Calculated properties

(OH + H)/Si(100)-(2×1) (one pair per dimer, all OH on one side of the row), Ni atom (in C10H10Ni; bonded to 8 C) of reacted NiCp2 (inserted into a surface Si-Si bond), adsorbed at a surface density of 0.85 × 10¹⁴ per cm² | r2SCAN ΔSCF on r2SCAN+rVV10 geometries (remark: not checked against measurements; the surface is metastable, as it has a lower form; other products may be lower; less sure for a transition metal in a compound) | Ni 2p3/2 chemical shift referenced to the nickel atom bonded to 4 C in the free Ni(CO)4 molecule -3.66 eV | Ni 2p3/2 BE shift, initial-state part (reference: Ni bonded to 4 C in gas-phase Ni(CO)4) -2.30 eV | Ni 2p3/2 BE shift due to final-state effects, referenced to Ni with 4 bonded C neighbors in Ni(CO)4 vapor -1.36 eV
clean Si-Co-Si trilayer-terminated CoSi2(111), Ni atom (bonded to 6 C, and to Si and Co of the surface) of intact adsorbed NiCp2, adsorbed at a surface density of 0.91 × 10¹⁴ per cm² | PBEsol ΔSCF on r2SCAN+rVV10 geometries (remark: not checked against measurements; partly dissociated, with a bond stretched by over 18%; less sure for a transition metal in a compound) | EB(Ni 2p3/2) + Φ(adsorbate-free surface) − EB(Ni 2p3/2 of Ni bonded to 4 C in gas-phase Ni(CO)4) -3.67 eV
bare Ni(111), surface Ni atom (bonded to 9 Ni, and to Mo of the adsorbate; 0.2 Å below the adsorbate-free surface's top heavy atom) beside the adsorbed product of the step MoCl5 → MoCl4* + Cl*, coverage 1.20 per nm² | r2SCAN ΔSCF on r2SCAN+rVV10 geometries (remark: its lab check passed, but had no case like this; the product may have lower forms; about the mean of a spin-split line) | Ni 2p3/2 CLS relative to the substrate component 0.29 eV | Ni 2p3/2 BE shift from the substrate line (initial-state part only) -0.05 eV | final-state (screening) contribution to the Ni 2p3/2 binding energy shift from the substrate line 0.34 eV
bare NiSi (010) substrate (Pnma axes, b < a, c), surface Ni atom (bonded to 4 Si, and to I and Hf of the adsorbate; 0.3 Å above the adsorbate-free surface's top heavy atom) beside intact adsorbed HfI4, adsorbed at a surface density of 0.89 × 10¹⁴ per cm² | PBEsol ΔSCF on r2SCAN+rVV10 geometries (remark: its lab check passed, but had no case like this; the thin slab distorts; the surface is metastable, as it has a lower form; partly dissociated, with a bond stretched by over 18%; at best metastable, as a reacted form is lower) | Ni 2p3/2 CLS relative to the substrate component -0.60 eV